Relaxed structures from a DFT study of interstitial H near the interface of HfO2 on GaAs(110)

They can include metastable forms and reference structures, such as a clean host or a free molecule. Learned potentials proposed many of the starting structures, and made any amorphous part.

A periodic cell (As96Ga96H9Hf78O156, net moment 1 μB), relaxed in HSE06:
435
Lattice="11.3358 12.0234 0 -11.3358 12.0234 0 -0.0142 0.5917 27.5038" pbc="T T T"
As -4.296 12.124 0.003
As 7.053 12.144 0.006
Ga -3.138 14.279 0.096
Ga 8.209 14.306 0.111
As -3.437 20.286 0.086
As -10.068 12.144 0.3
As 1.243 12.132 0.304
As -4.436 16.393 0.286
As 6.897 16.4 0.288
As 1.296 4.024 0.431
Ga 8.813 10.5 0.448
Ga -8.499 14.078 0.443
Ga 2.85 14.056 0.443
As 1.354 16.042 0.438
Ga -2.641 10.367 0.476
Ga -2.829 6.162 0.631
Ga -8.676 10.156 0.569
Ga 2.644 10.154 0.573
Ga -2.678 18.033 0.596
As 1.28 8.078 0.724
As -4.001 8.313 0.654
As 1.29 20.102 0.716
Ga 2.588 6.013 0.803
Ga 2.63 18.048 0.79
H 6.612 8.216 1.301
As -1.529 2.167 2.198
Ga -5.493 12.204 2.204
Ga 5.856 12.208 2.217
As -1.527 14.197 2.188
Ga 0.031 0.229 2.401
As -7.028 10.238 2.374
As 4.269 10.272 2.393
Ga 0.011 12.25 2.403
As -7.035 14.142 2.423
As 4.306 14.134 2.428
Ga -5.669 16.191 2.422
Ga 5.657 16.196 2.416
Ga -0.039 4.077 2.466
As 4.256 6.156 2.533
Ga -5.635 8.239 2.508
Ga -0.002 16.084 2.463
As 4.32 18.232 2.501
As -1.388 6.134 2.569
Ga 5.533 8.217 2.61
As -1.381 10.247 2.557
As -1.355 18.143 2.596
As -1.374 22.272 2.573
Ga -0.091 8.197 2.709
Ga -0.075 20.222 2.698
Ga -2.818 14.177 4.303
Ga 8.512 14.179 4.31
As 1.438 4.132 4.426
Ga -8.465 10.238 4.405
Ga 2.841 10.253 4.425
As -9.903 12.235 4.432
As -4.259 12.194 4.354
As 1.413 12.248 4.438
As 7.076 12.193 4.366
As -4.261 16.166 4.43
As 1.474 16.17 4.418
As 7.075 16.171 4.425
Ga -2.867 6.153 4.512
Ga 2.817 6.161 4.521
As -4.232 8.197 4.503
As 7.09 8.191 4.492
Ga -2.841 10.221 4.511
Ga 8.483 10.218 4.512
Ga -8.417 14.181 4.452
Ga 2.924 14.177 4.456
Ga -2.875 18.171 4.511
Ga 2.86 18.208 4.487
As 1.46 8.207 4.564
As 1.471 20.232 4.557
As -1.42 2.173 6.348
As -1.416 14.21 6.343
Ga 0.012 4.164 6.415
As -7.082 10.209 6.433
As 4.248 10.206 6.437
Ga -5.646 12.196 6.377
Ga 5.684 12.192 6.386
Ga 0.027 16.198 6.4
Ga 0.015 0.184 6.455
As -1.404 6.178 6.473
As 4.272 6.181 6.496
Ga -5.664 8.204 6.483
Ga 0.009 8.192 6.539
Ga 5.67 8.201 6.486
As -1.395 10.202 6.495
Ga 0.01 12.217 6.465
As -7.065 14.189 6.483
As 4.274 14.189 6.487
Ga -5.658 16.191 6.456
Ga 5.682 16.191 6.452
As -1.403 18.204 6.467
As 4.279 18.206 6.489
Ga 0.016 20.214 6.532
As -1.396 22.218 6.489
As 1.455 4.188 8.391
Ga -8.501 10.213 8.45
As -4.223 12.187 8.371
As 7.112 12.181 8.376
Ga -2.825 14.209 8.36
Ga 8.508 14.202 8.365
As 1.457 16.213 8.386
Ga -2.83 6.187 8.469
Ga 2.864 6.19 8.51
As -4.242 8.206 8.479
As 1.443 8.184 8.519
As 7.093 8.204 8.481
Ga -2.794 10.19 8.509
Ga 2.832 10.212 8.456
Ga 8.543 10.187 8.508
As -9.932 12.203 8.493
As 1.405 12.205 8.497
Ga -8.495 14.186 8.479
Ga 2.842 14.188 8.481
As -4.249 16.206 8.459
As 7.088 16.203 8.459
Ga -2.827 18.211 8.466
Ga 2.867 18.214 8.501
As 1.446 20.208 8.515
As -1.361 2.207 10.338
Ga -5.662 12.193 10.347
As -1.36 14.232 10.336
Ga 0.062 4.202 10.376
Ga 5.672 12.19 10.351
Ga -5.71 16.203 10.449
Ga 0.063 16.226 10.373
Ga 5.626 16.202 10.448
As -1.406 6.176 10.459
As 4.26 6.212 10.533
Ga 0.052 8.145 10.539
Ga -5.689 8.239 10.461
Ga 5.647 8.238 10.465
As -7.138 10.223 10.474
As -1.34 10.164 10.515
As 4.197 10.221 10.479
As -7.099 14.18 10.49
As 4.238 14.18 10.492
As -1.405 18.201 10.457
As 4.26 18.236 10.527
Ga 0.054 20.169 10.535
As -1.34 22.186 10.515
Ga 0.02 24.234 10.549
Ga 0.02 12.211 10.552
As -4.052 12.189 12.206
As 7.284 12.188 12.208
As 1.526 4.173 12.337
Ga -2.841 14.307 12.252
Ga 8.494 14.308 12.255
As 1.526 16.197 12.334
Ga -2.954 6.218 12.363
As -4.308 16.221 12.444
As 7.025 16.222 12.445
Ga -2.951 18.241 12.362
As -4.312 8.235 12.462
As 7.026 8.235 12.465
Ga -2.765 10.124 12.504
Ga 8.572 10.124 12.505
Ga -8.6 10.213 12.499
Ga 2.736 10.212 12.504
As 1.454 8.117 12.576
As -9.973 12.235 12.646
As 1.362 12.235 12.648
Ga -8.428 14.155 12.59
Ga 2.907 14.156 12.59
As 1.454 20.142 12.574
Ga 2.971 6.147 12.661
Ga 2.971 18.171 12.655
Ga -5.654 12.105 13.934
Ga 5.681 12.105 13.935
As -1.319 2.347 14.203
Ga -0.009 4.505 14.155
As -1.319 14.369 14.2
Ga -0.007 16.527 14.154
As -1.664 6.249 14.407
Ga -0.157 8.203 14.424
As -7.176 10.24 14.411
As 4.161 10.239 14.414
As -1.661 18.272 14.407
Ga -0.155 20.227 14.425
Ga -5.691 8.252 14.514
Ga 5.648 8.253 14.518
Ga -5.641 16.186 14.533
Ga 5.69 16.189 14.535
Ga -0.211 12.238 14.633
Ga 11.124 12.238 14.631
As -6.986 14.087 14.565
As 4.348 14.087 14.566
As -1.542 10.202 14.682
As -1.54 22.224 14.683
As 4.3 6.188 14.758
As 4.293 18.213 14.756
H -2.362 14.431 15.296
H 8.969 14.428 15.295
O 1.151 5.063 15.439
O 1.151 17.081 15.44
O -4.86 11.69 15.605
O 6.476 11.694 15.605
H -4.734 8.473 15.733
H 6.602 8.475 15.739
O -4.317 16.157 15.963
O 7.015 16.159 15.964
O 0.401 8.031 16.317
O 0.402 20.055 16.319
O 0.082 0.742 16.512
O 0.082 12.767 16.514
Hf -6.968 11.947 16.619
Hf 4.369 11.951 16.619
Hf -3.012 5.625 16.734
Hf -3.008 17.647 16.734
Hf 1.568 6.27 16.826
Hf 1.571 18.292 16.825
O -2.678 7.903 17.212
O -2.675 19.926 17.212
O -2.278 3.828 17.306
Hf -1.103 9.077 17.331
O -2.274 15.851 17.308
Hf -1.1 21.099 17.337
O -4.806 6.311 17.436
Hf -4.107 11.622 17.389
Hf 7.23 11.623 17.389
O -4.803 18.333 17.435
O -8.603 10.776 17.483
O 2.736 10.778 17.483
O -8.257 13.236 17.465
O -5.478 13.23 17.47
O 3.079 13.238 17.468
O 5.858 13.231 17.473
Hf -0.948 2.345 17.641
O 3.238 7.507 17.631
Hf -0.947 14.367 17.647
Hf -4.411 14.9 17.625
Hf 6.923 14.902 17.627
O 3.237 19.528 17.636
O 2.895 4.935 17.703
O -2.805 13.346 17.695
O 8.531 13.347 17.693
O 2.895 16.957 17.706
O -5.969 10.53 17.779
O 5.369 10.531 17.777
O -2.359 10.671 17.816
O 8.975 10.668 17.813
O -6.241 15.821 17.861
O 5.093 15.821 17.864
Hf 4.637 5.957 18.006
Hf 4.637 17.979 18.013
O 0.246 5.565 18.06
Hf -10.038 12.217 18.059
Hf 1.299 12.217 18.062
O 0.248 17.591 18.06
O 1.08 2.483 18.202
O 1.08 14.505 18.208
Hf -8.128 15.064 18.381
Hf 3.207 15.065 18.387
Hf -7.639 9.314 18.479
Hf 3.702 9.316 18.475
O -2.616 5.964 18.737
O 0.062 10.44 18.673
O -2.613 17.988 18.735
O 0.054 22.466 18.683
Hf -3.914 7.577 18.925
Hf -3.913 19.601 18.923
O -0.518 0.958 19.127
O -0.711 7.96 19.058
O -0.52 12.979 19.131
O -0.714 19.985 19.068
O -6.059 7.766 19.232
O 5.276 7.765 19.229
O -4.078 11.803 19.491
O 7.261 11.802 19.492
Hf -0.789 5.952 19.644
Hf -2.008 11.718 19.599
Hf 9.334 11.716 19.595
Hf -0.785 17.974 19.647
O -0.918 3.481 19.671
O -4.178 15.255 19.661
O 7.157 15.255 19.663
O -0.916 15.502 19.678
O 2.152 9.094 19.863
O -3.662 9.286 19.868
O 7.671 9.284 19.87
O 2.148 21.117 19.869
O 2.253 3.77 20.046
O -9.398 12.722 19.982
O 1.937 12.722 19.986
O -6.996 14.182 20.041
O 4.339 14.184 20.046
O -6.426 17.269 19.982
O 4.915 17.269 19.987
O 2.25 15.795 20.05
O -7.13 10.369 20.218
O 4.208 10.373 20.216
Hf 0.721 2.431 20.427
Hf 0.16 9.175 20.371
Hf 0.723 14.453 20.436
Hf 0.157 21.2 20.384
Hf -5.06 10.487 20.644
Hf 6.279 10.491 20.646
O -4.087 6.831 20.826
O -4.089 18.855 20.823
Hf -2.558 3.407 20.928
Hf -2.559 15.43 20.931
O 0.669 6.392 21.046
O -2.393 13.291 20.982
O 8.944 13.291 20.973
Hf -5.811 15.493 20.963
Hf 5.527 15.493 20.97
O -1.213 10.613 21.081
O 0.664 18.413 21.056
O -1.22 22.639 21.087
O -1.932 5.299 21.228
Hf 5.258 6.816 21.25
Hf -7.842 12.627 21.241
Hf 3.496 12.625 21.242
O -1.941 17.323 21.219
Hf 5.26 18.84 21.255
O 3.289 7.08 21.45
O 3.291 19.102 21.453
Hf 2.268 5.176 21.561
O -5.91 12.118 21.603
O 5.427 12.118 21.61
Hf 2.264 17.199 21.57
O -1.283 8.058 21.682
Hf -8.215 9.174 21.746
Hf 3.117 9.177 21.74
O -1.282 20.092 21.701
O -6.049 8.837 21.882
O 5.28 8.838 21.882
O 0.172 1.299 22.074
O 0.902 3.706 22.108
O 0.169 13.32 22.084
O 0.913 15.719 22.12
O -4.123 16.364 22.109
O 7.218 16.364 22.116
O 1.137 8.93 22.227
O -7.227 16.308 22.244
O 4.108 16.304 22.248
O 1.139 20.954 22.237
O -3.812 10.849 22.334
O 7.522 10.849 22.342
Hf -3.162 6.268 22.581
O -8.272 11.073 22.562
O 3.058 11.073 22.56
O -8.436 13.906 22.585
O 2.902 13.894 22.595
Hf -3.165 18.291 22.578
Hf -2.139 9.586 22.74
O -5.405 14.349 22.709
O 5.936 14.346 22.713
Hf -2.146 21.612 22.754
O -2.019 3 22.852
Hf -1.657 12.94 22.875
Hf 9.68 12.935 22.864
O -2.023 15.032 22.863
Hf 0.198 7.257 23.059
Hf 0.197 19.287 23.083
O -5.458 6.517 23.177
O -5.462 18.539 23.175
O -3.59 8.274 23.335
O -3.603 20.294 23.336
O 1.779 5.905 23.379
Hf -5.072 12.275 23.393
Hf 6.262 12.278 23.402
O 1.781 17.932 23.389
O -1.351 6.07 23.621
O -1.345 18.079 23.596
Hf 0.967 2.422 23.732
Hf 0.98 14.426 23.746
O -1.308 11.155 23.796
O -1.294 23.178 23.787
Hf -5.529 8.653 23.913
Hf 5.795 8.656 23.907
O 3.518 8.865 23.948
O -7.8 8.852 23.95
O -3.425 13.166 24.037
O 7.917 13.165 24.04
Hf -7.115 15.066 23.962
Hf 4.235 15.065 23.965
Hf -3.758 15.206 23.999
Hf 7.601 15.209 24.009
O -1.079 8.611 24.18
O -1.117 20.627 24.216
O -5.785 10.61 24.304
O 5.541 10.608 24.303
O -3.522 5.322 24.478
O -6.729 12.981 24.479
O 4.597 12.974 24.484
O -3.529 17.341 24.47
O -0.598 1.461 24.593
Hf -7.895 11.374 24.556
Hf 3.425 11.37 24.555
O -0.603 13.473 24.611
O 1.727 12.427 24.671
O -9.567 12.46 24.662
O 2.427 3.229 24.837
O 4.002 5.051 24.783
O 2.447 15.236 24.849
O 4.013 17.069 24.788
O 0.185 4.24 24.889
O 0.214 16.22 24.873
O -5.425 15.569 25.016
O 5.927 15.563 25.018
O 0.882 7.286 25.165
Hf -5.525 17.711 25.181
Hf 5.823 17.709 25.193
O 0.867 19.313 25.168
Hf 2.026 5.258 25.285
O 0.958 9.871 25.346
Hf -1.499 17.056 25.325
Hf 2.041 17.274 25.288
O 0.95 21.884 25.313
Hf -1.518 5.094 25.376
Hf -0.028 11.669 25.398
Hf 0.013 23.706 25.369
O -5.632 7.623 25.56
O 5.615 7.622 25.551
Hf 2.552 8.539 25.68
Hf 2.523 20.567 25.663
O -2.519 3.381 25.792
O -2.54 15.375 25.783
Hf -0.605 8.576 26.082
Hf -0.65 20.612 26.115
O -7.929 10.315 26.312
O 3.412 10.317 26.321
O 3.086 6.763 26.436
O 3.1 18.798 26.415
H 6.822 8.752 26.545
O -1.6 6.787 26.569
O -1.33 10.432 26.597
O -1.44 18.64 26.576
O -1.183 22.602 26.635
H 3.906 14.602 26.802
H -7.444 14.676 26.799
H -4.914 8.847 26.963

A periodic cell (As96Ga96H9Hf78O156, charge -1), relaxed in HSE06:
435
Lattice="11.3358 12.0234 0 -11.3358 12.0234 0 -0.0142 0.5917 27.5038" pbc="T T T"
As -4.299 12.172 0.004
Ga 8.197 14.31 0.117
Ga -3.151 14.351 0.116
Ga 8.673 10.314 0.283
As -10.082 12.12 0.294
As 1.266 12.116 0.314
As 6.897 16.417 0.287
As -4.471 16.482 0.276
As 1.249 4.004 0.442
Ga -8.532 14.066 0.449
Ga 2.823 14.074 0.448
As 1.316 16.066 0.429
Ga -2.976 18.442 0.405
Ga -2.645 10.395 0.462
Ga -2.832 6.185 0.627
As -4.007 8.337 0.649
Ga 2.683 10.138 0.596
Ga -8.66 10.153 0.567
As 1.282 8.078 0.738
As 1.317 20.103 0.711
Ga 2.548 5.987 0.841
Ga 2.631 18.041 0.798
H 6.79 7.694 1.588
As -1.558 2.165 2.201
Ga -5.505 12.215 2.199
Ga 5.847 12.185 2.186
As -1.546 14.221 2.183
Ga -0.063 0.176 2.353
As -7.031 10.244 2.38
As 4.364 10.168 2.367
Ga 0.005 12.267 2.394
As -7.056 14.141 2.418
As 4.294 14.128 2.419
Ga -5.716 16.212 2.405
Ga -0.133 16.198 2.389
Ga 5.65 16.189 2.41
As -1.541 18.263 2.427
Ga -0.07 4.069 2.481
Ga -5.644 8.24 2.502
As 4.315 18.227 2.508
As -1.503 22.225 2.461
As -1.4 6.143 2.572
As 4.2 6.149 2.582
Ga 5.668 8.088 2.606
As -1.392 10.262 2.55
Ga -0.099 8.207 2.71
Ga -0.133 20.233 2.654
As -4.271 12.206 4.35
Ga -2.841 14.199 4.295
Ga 8.488 14.171 4.311
As 1.405 4.122 4.441
Ga -8.501 10.237 4.389
Ga 2.886 10.225 4.38
As -9.963 12.215 4.391
As 1.429 12.227 4.414
As 7.053 12.19 4.352
Ga -8.461 14.163 4.432
Ga 2.872 14.209 4.417
As -4.279 16.189 4.407
As 1.395 16.21 4.353
As 7.064 16.172 4.423
Ga -2.881 6.157 4.51
Ga 2.778 6.151 4.547
As -4.242 8.203 4.499
Ga -2.854 10.232 4.501
Ga 8.452 10.203 4.485
Ga -2.901 18.214 4.471
Ga 2.822 18.217 4.47
As 1.425 20.236 4.519
As 1.448 8.214 4.569
As 7.046 8.2 4.6
As -1.419 14.208 6.327
Ga -0.003 0.179 6.442
As -1.443 2.167 6.35
Ga -0.015 4.157 6.424
As -7.108 10.211 6.419
As 4.225 10.214 6.444
Ga -5.669 12.199 6.365
Ga 0.013 12.213 6.441
Ga 5.655 12.204 6.367
Ga -5.676 16.192 6.434
Ga 0.011 16.208 6.378
Ga 5.658 16.197 6.441
As -1.421 18.205 6.434
As -1.417 6.182 6.472
As 4.247 6.178 6.513
Ga -5.686 8.209 6.47
Ga -0.003 8.2 6.538
As -1.408 10.208 6.488
As -7.093 14.188 6.463
As 4.235 14.206 6.457
As 4.252 18.213 6.472
Ga -0.005 20.215 6.511
As -1.417 22.219 6.466
Ga 5.634 8.207 6.554
Ga -2.831 14.208 8.344
As 1.436 4.184 8.397
Ga -8.516 10.214 8.441
As -4.239 12.191 8.36
As 7.085 12.186 8.364
Ga 8.486 14.201 8.361
As -4.263 16.202 8.443
As 1.442 16.218 8.371
As 7.069 16.206 8.449
Ga -2.841 18.21 8.443
Ga -2.846 6.19 8.463
Ga 2.846 6.185 8.518
As -4.258 8.21 8.468
As 1.43 8.185 8.521
As 7.081 8.204 8.519
Ga -2.809 10.196 8.5
Ga 2.811 10.22 8.455
Ga 8.525 10.191 8.49
As -9.946 12.204 8.483
As 1.388 12.213 8.492
Ga -8.507 14.187 8.472
Ga 2.829 14.195 8.469
Ga 2.853 18.219 8.491
As 1.429 20.211 8.498
As -1.377 2.205 10.335
Ga -5.671 12.195 10.341
Ga 5.658 12.19 10.347
As -1.374 14.237 10.329
Ga 0.046 4.199 10.38
Ga -5.714 16.203 10.443
Ga 0.054 16.23 10.362
Ga 5.617 16.204 10.444
As -1.418 18.202 10.442
As -1.419 6.178 10.455
As 4.251 6.211 10.533
Ga 0.039 8.148 10.537
Ga -5.697 8.241 10.456
Ga 5.637 8.24 10.493
As -7.148 10.224 10.467
As -1.353 10.168 10.51
As 4.183 10.222 10.478
Ga 0.007 12.217 10.548
As -7.108 14.182 10.484
As 4.227 14.183 10.483
As 4.251 18.238 10.517
Ga 0.042 20.171 10.522
As -1.354 22.189 10.504
Ga 0.01 24.234 10.543
As -4.056 12.191 12.199
As 7.274 12.186 12.204
As 1.514 4.172 12.34
Ga -2.849 14.312 12.25
Ga 8.484 14.304 12.254
As 1.519 16.198 12.327
Ga -2.959 6.218 12.363
As -4.32 16.226 12.447
As 7.018 16.222 12.442
Ga -2.957 18.241 12.358
As -4.317 8.236 12.458
As 7.018 8.235 12.488
Ga -2.768 10.125 12.504
Ga 8.568 10.124 12.503
Ga -8.603 10.215 12.496
Ga 2.726 10.218 12.502
As 1.447 8.119 12.572
As -9.978 12.237 12.641
As 1.353 12.24 12.646
Ga -8.432 14.158 12.587
Ga 2.905 14.158 12.587
Ga 2.967 18.171 12.645
As 1.449 20.143 12.562
Ga 2.963 6.146 12.652
Ga -5.651 12.11 13.932
Ga 5.685 12.103 13.942
As -1.329 2.34 14.201
Ga -0.013 4.496 14.165
As -1.326 14.369 14.199
Ga -0.009 16.524 14.154
As -1.663 6.248 14.406
Ga -0.152 8.199 14.428
As -7.174 10.243 14.407
As 4.153 10.243 14.413
As -1.665 18.27 14.404
Ga -0.152 20.221 14.42
Ga -5.696 8.251 14.51
Ga 5.628 8.25 14.532
Ga -5.652 16.197 14.545
Ga 5.696 16.186 14.539
Ga -0.214 12.24 14.64
Ga 11.129 12.239 14.634
As -6.988 14.09 14.564
As 4.349 14.087 14.565
As -1.539 10.199 14.683
As 4.29 18.21 14.747
As -1.534 22.224 14.68
As 4.269 6.192 14.757
H -2.373 14.439 15.288
H 8.964 14.417 15.297
O 1.151 17.071 15.442
O 1.139 5.04 15.46
O -4.85 11.699 15.601
O 6.486 11.687 15.609
H -4.739 8.466 15.73
H 6.573 8.464 15.761
O -4.324 16.17 15.975
O 7.029 16.152 15.964
O 0.417 8.023 16.316
O 0.412 20.043 16.308
O 0.097 0.747 16.514
O 0.095 12.766 16.514
Hf 4.376 11.939 16.623
Hf -6.95 11.951 16.618
Hf -2.995 5.617 16.737
Hf -3.008 17.657 16.743
Hf 1.597 6.26 16.827
Hf 1.585 18.283 16.823
O -2.66 7.898 17.213
O -2.669 19.93 17.218
O -2.262 3.818 17.305
Hf -1.084 9.072 17.337
O -2.27 15.856 17.306
Hf -1.086 21.1 17.329
O -4.786 6.304 17.435
Hf -4.086 11.629 17.385
Hf 7.23 11.61 17.402
O -8.577 10.778 17.48
O 2.755 10.774 17.503
O -8.237 13.237 17.472
O -5.46 13.237 17.47
O 3.092 13.235 17.464
O 5.873 13.226 17.475
O -4.799 18.339 17.463
Hf -4.394 14.906 17.637
Hf 6.94 14.895 17.632
O 3.258 19.522 17.629
Hf -0.93 2.339 17.659
O 2.923 4.928 17.705
O 3.261 7.499 17.668
O 8.547 13.335 17.724
O -2.789 13.352 17.697
Hf -0.933 14.376 17.659
O 2.913 16.952 17.704
O -5.945 10.532 17.766
O 5.379 10.524 17.771
O -2.341 10.671 17.809
O 8.981 10.659 17.825
O -6.219 15.829 17.904
O 5.112 15.817 17.858
Hf 4.656 17.975 18.015
O 0.284 5.57 18.08
Hf 4.655 5.957 18.065
Hf -10.02 12.213 18.061
Hf 1.312 12.215 18.063
O 0.266 17.579 18.064
O 1.098 2.478 18.212
O 1.096 14.501 18.206
Hf -8.108 15.06 18.395
Hf 3.227 15.057 18.386
Hf -7.609 9.311 18.468
Hf 3.724 9.312 18.508
O -2.591 5.958 18.737
O 0.076 10.435 18.675
O -2.592 17.994 18.736
O 0.089 22.459 18.651
Hf -3.893 7.572 18.928
Hf -3.893 19.606 18.948
O -0.678 19.984 19.047
O -0.499 0.948 19.136
O -0.693 7.959 19.062
O -0.501 12.969 19.131
O -6.036 7.759 19.227
O 5.304 7.786 19.268
O -4.057 11.796 19.486
O 7.259 11.778 19.506
Hf -1.986 11.706 19.601
Hf 9.331 11.726 19.6
Hf -0.766 17.981 19.647
O -0.901 3.47 19.676
Hf -0.764 5.957 19.655
O -4.159 15.255 19.673
O 7.178 15.258 19.665
O -0.905 15.481 19.668
O 2.175 9.105 19.886
O -3.634 9.282 19.866
O 7.71 9.272 19.925
O 2.181 21.115 19.851
O -9.377 12.716 19.985
O 1.962 12.723 19.983
O 4.369 14.185 20.039
O 2.273 15.781 20.049
O -6.422 17.292 20.031
O 4.938 17.264 19.982
O 2.274 3.771 20.054
O -6.974 14.185 20.053
O 4.257 10.341 20.245
O -7.096 10.359 20.208
Hf 0.743 2.428 20.438
Hf 0.188 9.169 20.381
Hf 0.74 14.444 20.438
Hf 0.19 21.205 20.363
Hf -5.032 10.483 20.648
Hf 6.308 10.473 20.706
O -4.064 6.826 20.827
O -4.068 18.818 20.822
Hf -2.538 3.405 20.938
Hf -2.539 15.416 20.938
O 0.699 6.398 21.049
O -2.376 13.278 20.982
O 8.944 13.286 20.983
Hf -5.792 15.501 20.983
Hf 5.551 15.49 20.975
O 0.702 18.402 21.038
O -1.19 10.606 21.084
O -1.191 22.641 21.068
O -1.907 5.295 21.234
Hf -7.821 12.63 21.245
O -1.907 17.305 21.22
Hf 5.295 6.851 21.307
Hf 3.515 12.64 21.25
Hf 5.283 18.829 21.259
O 3.315 19.097 21.446
O 3.32 7.091 21.491
Hf 2.296 5.18 21.572
O -5.89 12.108 21.604
O 5.444 12.114 21.631
Hf 2.29 17.185 21.563
O -1.265 8.049 21.688
Hf -8.184 9.17 21.731
O -1.224 20.088 21.657
Hf 3.144 9.188 21.791
O -6.017 8.83 21.875
O 5.327 8.852 21.978
O 0.169 1.303 22.077
O 0.917 3.71 22.108
O 0.179 13.318 22.085
O 0.914 15.721 22.109
O -4.097 16.343 22.125
O 7.239 16.364 22.12
O 1.149 8.929 22.236
O 4.135 16.312 22.244
O 1.177 20.95 22.211
O -3.786 10.849 22.339
O -7.216 16.298 22.266
O 7.548 10.846 22.392
O 3.038 11.104 22.54
Hf -3.138 6.269 22.588
O -8.251 11.065 22.553
O -8.434 13.904 22.578
O 2.906 13.923 22.577
Hf -3.138 18.263 22.588
Hf -2.113 9.582 22.745
O -5.399 14.339 22.713
O 5.945 14.35 22.719
Hf -2.099 21.601 22.731
O -2.004 2.999 22.862
Hf -1.647 12.929 22.88
Hf 9.679 12.928 22.88
O -2.005 15.017 22.868
Hf 0.235 19.277 23.047
Hf 0.221 7.258 23.074
O -5.437 6.516 23.18
O -5.389 18.534 23.199
O -3.565 8.271 23.34
O -3.528 20.249 23.274
O 1.793 5.895 23.39
Hf -5.061 12.277 23.399
Hf 6.257 12.29 23.433
O 1.802 17.912 23.376
O -1.334 6.073 23.633
O -1.316 18.088 23.606
Hf 0.962 2.425 23.736
Hf 0.975 14.436 23.746
O -1.283 11.15 23.799
O -1.264 23.172 23.781
Hf -5.505 8.655 23.908
O -7.762 8.845 23.939
Hf 5.945 8.68 24.014
O 3.464 8.959 23.96
O -3.411 13.161 24.048
Hf -7.112 15.048 23.97
Hf 4.24 15.06 23.966
Hf -3.726 15.205 24.028
Hf 7.617 15.215 24.022
O 7.925 13.172 24.055
O -1.053 8.615 24.185
O -1.024 20.635 24.157
O -5.768 10.607 24.302
O 5.502 10.625 24.293
O -3.51 5.33 24.486
O -6.729 12.965 24.476
O 4.575 12.972 24.474
O -3.499 17.337 24.49
O -0.591 1.448 24.605
Hf 3.42 11.326 24.553
Hf -7.897 11.356 24.553
O -9.553 12.464 24.649
O -0.596 13.473 24.616
O 1.735 12.431 24.661
O 2.424 3.211 24.843
O 3.995 5.023 24.794
O 2.445 15.241 24.84
O 4.023 17.067 24.779
O 0.183 4.233 24.889
O 0.21 16.244 24.883
O -5.415 15.557 25.011
O 5.935 15.566 25.018
O 0.942 19.317 25.148
O 0.903 7.29 25.168
Hf -5.544 17.693 25.191
Hf 5.826 17.711 25.197
Hf 2.022 5.243 25.3
Hf 2.05 17.274 25.286
O 1.056 21.895 25.272
Hf -1.509 5.103 25.392
O 0.991 9.874 25.376
Hf -0.001 11.67 25.402
Hf -1.493 17.108 25.364
Hf 0.045 23.689 25.364
O 5.369 7.574 25.508
O -5.642 7.629 25.556
Hf 2.604 8.514 25.705
Hf 2.609 20.556 25.675
O -2.512 3.39 25.799
O -2.518 15.4 25.809
Hf -0.574 8.588 26.091
Hf -0.538 20.596 26.059
O -7.87 10.31 26.325
O 3.433 10.304 26.346
O 3.136 18.773 26.431
O 3.039 6.71 26.48
O -1.469 18.769 26.529
O -1.592 6.804 26.575
O -1.322 10.438 26.598
O -1.11 22.51 26.609
As 7.555 9.052 26.658
H -7.477 14.668 26.804
H 3.874 14.668 26.801
H -4.923 8.863 26.959
H 6.216 9.17 27.307
As 7.027 12.76 27.488
